Computed values

- monoclinic Fe2CoPt3 [P2/m, #10]: LDA magnetic moment 1.40 μB per atom
- monoclinic TaTiVWS8 [P2/m, #10]: r2SCAN+D3(BJ) magnetic moment 0.15 μB per atom
- rhombohedral Nb2Cr3Fe [R-3m, #166]: r2SCAN magnetic moment 0.57 μB per atom
- K2BaIrO4 [I-4m2], -2% biaxial strain in the (001) plane: PBEsol+SOC magnetic moment 0.00 μB per atom